Simulation summary

Task: estimate the HSE06+rVV10 on r²SCAN+rVV10 geometries result for Au adatom on freestanding perfect graphene, biaxially stretched by 2% (remark: not checked against measurements).
Answer: barrier to pass through the sheet from where it lands 10.74 eV

Task: estimate the rev-vdW-DF2 on r²SCAN+rVV10 geometries result for one Co atom on freestanding graphene with a single C vacancy surrounded by 3 substitutional N atoms in place of its rim atoms (remark: not checked against measurements; leaving the opening costs more).
Answer: barrier to pass through the sheet from where it lands 1.54 eV

Q: What does r²SCAN+rVV10 give for single Ti atom on unsupported 1H-phase WS2 monolayer with one W atom removed (remark: not checked against measurements; the atom falls into the opening, which then holds it; leaving the opening costs more)?
A: The barrier to pass through the sheet from where it lands is 0.00 eV.

Q: What does HSE06+rVV10 on r²SCAN+rVV10 geometries give for Rh adatom on free-standing single-layer 1T-PtSe2 with a V_Pt monovacancy (remark: not checked against measurements; may not be converged; a trap on the path costs more to leave; from below, a trap on the path costs more to leave; leaving the opening costs more)?
A: The barrier to pass through the sheet from where it lands (from below) is 3.21 eV.

Q: What does rev-vdW-DF2 on r²SCAN+rVV10 geometries give for one Y atom on a free-standing 1H-WS2 monolayer with an S tetravacancy, two adjacent sites vacant in both the top and bottom faces (remark: not checked against measurements; a trap on the path costs more to leave)?
A: The barrier to pass through the sheet from where it lands is 3.77 eV.

Task: estimate the rev-vdW-DF2 on r²SCAN+rVV10 geometries result for one Rh atom on free-standing pristine graphene, at 6% biaxial tension (remark: not checked against measurements).
Answer: barrier to pass through the sheet from where it lands 3.95 eV

Task: estimate the rev-vdW-DF2 on r²SCAN+rVV10 geometries result for one Ta atom on free-standing pristine monolayer GaS (remark: not checked against measurements; a trap on the path costs more to leave).
Answer: barrier to pass through the sheet from where it lands 0.29 eV

Task: estimate the HSE06+rVV10 on r²SCAN+rVV10 geometries result for Li adatom on free-standing graphene with a tetravacancy (one C and its three nearest neighbours removed) (remark: not checked against measurements; leaving the opening costs more).
Answer: barrier to pass through the sheet from where it lands 0.10 eV

Task: estimate the rev-vdW-DF2 on r²SCAN+rVV10 geometries result for single Pd atom on unsupported 1H-phase MoTe2 monolayer with one Mo atom removed (remark: not checked against measurements; a trap on the path costs more to leave; leaving the opening costs more).
Answer: barrier to pass through the sheet from where it lands 0.18 eV

Q: What does r²SCAN+rVV10 give for an isolated Ag atom on suspended single-layer h-BN with a V_B defect whose 3 nearest-neighbour atoms are replaced by O (remark: not checked against measurements)?
A: The barrier to pass through the sheet from where it lands is 3.61 eV.

Task: estimate the HSE06+rVV10 on r²SCAN+rVV10 geometries result for one Ru atom on freestanding single-layer h-BN with an isolated B monovacancy (remark: not checked against measurements; leaving the opening costs more).
Answer: barrier to pass through the sheet from where it lands 2.15 eV

Task: estimate the r²SCAN+rVV10 result for single Co atom on free-standing monolayer 1H-WS2 with a V_WS6 vacancy complex (one W and its six S neighbours missing) (remark: not checked against measurements; the empty opening is metastable; the atom falls into the opening, which then holds it; leaving the opening costs more).
Answer: barrier to pass through the sheet from where it lands 0.00 eV

Task: estimate the RPBE on r²SCAN+rVV10 geometries result for a lone Al atom on free-standing graphene with a divacancy edge-decorated by one H per rim atom (4 rim atoms) (remark: not checked against measurements).
Answer: barrier to pass through the sheet from where it lands 1.57 eV

Task: estimate the rev-vdW-DF2 on r²SCAN+rVV10 geometries result for individual Sn atom on a free-standing 1H-WSe2 membrane with a defect cut from its upper face by removing one W and three Se atoms bonded to it (remark: not checked against measurements; assumes that the spin changes freely; leaving the opening costs more).
Answer: barrier to pass through the sheet from where it lands (from above) 0.57 eV and barrier to pass through the sheet from where it lands (from below) 0.69 eV

Task: estimate the RPBE on r²SCAN+rVV10 geometries result for Cs adatom on free-standing graphene with a hexavacancy (one six-membered ring missing) whose 6 rim atoms are replaced by N (remark: not checked against measurements; leaving the opening costs more).
Answer: barrier to pass through the sheet from where it lands 0.77 eV

Q: What does RPBE on r²SCAN+rVV10 geometries give for one Ag atom on free-standing pristine monolayer GaS (remark: not checked against measurements)?
A: The barrier to pass through the sheet from where it lands is 1.66 eV.

Q: What does RPBE on r²SCAN+rVV10 geometries give for one chromium atom on an unsupported 1H-MoS2 monolayer with two neighbouring sulfur vacancies on the upper side (remark: not checked against measurements; assumes that the spin changes freely)?
A: The barrier to pass through the sheet from where it lands (from above) is 2.89 eV and the barrier to pass through the sheet from where it lands (from below) is 1.96 eV.

Q: What does RPBE on r²SCAN+rVV10 geometries give for Mn (single atom) / free-standing pristine 1L 1T-ZrS2 (remark: not checked against measurements)?
A: The barrier to pass through the sheet from where it lands is 2.52 eV.

Task: estimate the r²SCAN+rVV10 result for one Hf atom on free-standing pristine monolayer InSe (remark: not checked against measurements; the atom pulls one of the sheet's from its place).
Answer: barrier to pass through the sheet from where it lands 1.27 eV

Task: estimate the rev-vdW-DF2 result for lone copper atom on a free-standing one-layer 1H-NbS2 membrane with one vacant S column (two S atoms missing) (remark: not checked against measurements).
Answer: barrier to pass through the sheet from where it lands 1.22 eV

Task: estimate the RPBE on r²SCAN+rVV10 geometries result for lone sodium atom on a free-standing one-layer 1H-MoS2 membrane with one missing S atom in the top face (remark: not checked against measurements).
Answer: barrier to pass through the sheet from where it lands (from above) 7.69 eV and barrier to pass through the sheet from where it lands (from below) 7.35 eV

Task: estimate the RPBE on rev-vdW-DF2 geometries result for lone vanadium atom on a free-standing one-layer 1H-TaS2 membrane with one vacant S column (two S atoms missing) (remark: not checked against measurements; assumes that the spin changes freely).
Answer: barrier to pass through the sheet from where it lands 2.31 eV

Q: What does RPBE on r²SCAN+rVV10 geometries give for Ta (single atom) / free-standing pristine 1L 1H-WSe2 (remark: not checked against measurements; a trap on the path costs more to leave; the highest hop lies on one face, not in the crossing; assumes that the spin changes freely)?
A: The barrier to pass through the sheet from where it lands is 0.36 eV.

Task: estimate the RPBE on r²SCAN+rVV10 geometries result for one Ga atom on free-standing monolayer 1T-PtS2 with two S vacancies, one in each face and as close as they can be (remark: not checked against measurements; the empty opening is metastable; a trap on the path costs more to leave; leaving the opening costs more).
Answer: barrier to pass through the sheet from where it lands 1.21 eV

Task: estimate the HSE06+rVV10 on r²SCAN+rVV10 geometries result for one Cr atom on free-standing monolayer 1H-WSe2 with a vacancy of one W and three of its Se neighbours (cut from the upper face) (remark: not checked against measurements; leaving the opening costs more).
Answer: barrier to pass through the sheet from where it lands (from above) 0.10 eV and barrier to pass through the sheet from where it lands (from below) 0.00 eV

Q: What does HSE06+rVV10 on r²SCAN+rVV10 geometries give for one Ta adatom on free-standing monolayer h-BN with a four-atom hole (one N and its three neighbours) whose 6 rim atoms are replaced by O (remark: not checked against measurements)?
A: The barrier to pass through the sheet from where it lands is 0.55 eV and the barrier to pass through the sheet from its deepest site is 0.62 eV.

Task: estimate the r²SCAN+rVV10 result for single Hf atom on unsupported 1H-phase WS2 monolayer with one W atom removed (remark: not checked against measurements; the atom falls into the opening, which then holds it; leaving the opening costs more).
Answer: barrier to pass through the sheet from where it lands 0.00 eV

Q: What does r²SCAN+rVV10 give for lone ruthenium atom on a free-standing one-layer 1T-SnS2 membrane with one missing S atom in the top face (remark: not checked against measurements; from below, a trap on the path costs more to leave)?
A: The barrier to pass through the sheet from where it lands (from above) is 1.73 eV and the barrier to pass through the sheet from where it lands (from below) is 1.71 eV.

Task: estimate the r²SCAN+rVV10 result for a single Pb atom on free-standing graphene with a double vacancy in its 555-777 reconstruction (remark: not checked against measurements).
Answer: barrier to pass through the sheet from where it lands 8.55 eV

Task: estimate the r²SCAN+rVV10 result for single Ir atom on free-standing monolayer 1H-MoSe2 with a V_MoSe6 vacancy complex (one Mo and its six Se neighbours missing) (remark: not checked against measurements; the empty opening is metastable; the atom falls into the opening, which then holds it; a hop in from further out wasn't calculated; leaving the opening costs more).
Answer: barrier to pass through the sheet from where it lands 0.00 eV

Task: estimate the HSE06+rVV10 on r²SCAN+rVV10 geometries result for one Mo atom on a free-standing octahedral (1T) SnS2 monolayer missing one S atom from the upper face and a nearest S atom from the lower face (remark: not checked against measurements).
Answer: barrier to pass through the sheet from where it lands 2.09 eV

Q: What does rev-vdW-DF2 on r²SCAN+rVV10 geometries give for single Bi atom on unsupported 1H-phase WSe2 monolayer with one W atom removed (remark: not checked against measurements; a trap on the path costs more to leave; from below, a trap on the path costs more to leave; assumes that the spin changes freely; leaving the opening costs more)?
A: The barrier to pass through the sheet from where it lands (from above) is 1.24 eV and the barrier to pass through the sheet from where it lands (from below) is 1.24 eV.